DFT results

PtSrF6 (No. 225) (ε_biax = +3% in the (001) plane) was studied in DFT-r2SCAN, where its energy relative to the unstrained cell equals 12.64 meV/atom and its mean in-plane stress, positive in tension equals 3.408 GPa.